DFT results

transition-state theory on ωB97M(2)//PBE0-D3(BJ) predicts that the gas-phase reaction GeCl3(NMe2) → GeHCl3 + MeN=CH2 (remark: not checked against measurements) has a log10(k∞/s⁻¹) at 200 °C of -21.6, a log10(k∞/s⁻¹) at 300 °C of -15.5 and a log10(k∞/s⁻¹) at 400 °C of -11.2.